Simulation summary

formula	space group	system	method	result
Tc8Pt32C	R-3m	no spin	r2SCAN meta-GGA	enthalpy of formation -0.1 eV per atom
KHf<sub>3</sub>Ti<sub>6</sub>Sn<sub>2</sub>Bi<sub>3</sub>	C2/m	-	r2SCAN meta-GGA	total magnetic moment per atom 0.0 μ_B/atom
Pb<sub>3</sub>Sn<sub>7</sub>O<sub>20</sub>	Cmmm	-	r2SCAN meta-GGA	volume per atom 13 Å³/atom
RbRhTe<sub>2</sub>	R-3m	-	r2SCAN meta-GGA	volumetric mass density 6.24 g/cc; E<sub>hull</sub> (compound itself excluded from the hull) 12 meV atom⁻¹; E<sub>coh</sub> 3.40 eV per atom
K3Cu3P2	R-3m	-	r²SCAN+rVV10	total magnetic moment per atom 0.0 μ_B/atom
ZrTiCo2	Fm-3m	-	r2SCAN meta-GGA	volume per atom 15 Å³/atom
Rb3ThSbO6	R-3c	-	r2SCAN meta-GGA	bulk modulus B 48 GPa
BaLa<sub>2</sub>ZnSe<sub>4</sub>S	I4/mcm	-	r²SCAN+rVV10	surface energy weighted by Wulff facet area fractions 0.69 J/m^2; surface area fraction of the dominant form on the equilibrium crystal shape 44 %; Wulff shape flatness 1.02; elongation of the equilibrium crystal habit 1; particle sphericity from the Wulff construction 0.95; energy of formation for a particle 5 nanometres in size -1.913 eV per atom
CuPtO<sub>2</sub>	Pmna	-	r2SCAN meta-GGA	shear modulus 49 GPa; modulus of elasticity 134 GPa
Na<sub>3</sub>Bi<sub>4</sub>Te<sub>8</sub>	P-3m1	-	r²SCAN+rVV10	volumetric mass density 6.52 g/cc; E<sub>hull</sub> (compound itself excluded from the hull) 40 meV atom⁻¹; E<sub>coh</sub> 2.76 eV per atom; DOS at E<sub>F</sub> 0.43 per eV per atom
MgZnBeTe3	Cc	-	HSEsol	volume per atom 27 Å³/atom
LiMg<sub>2</sub>Al<sub>2</sub>PTe<sub>4</sub>	P2<sub>1</sub>	-	evGW0	computed energy gap 3.9 eV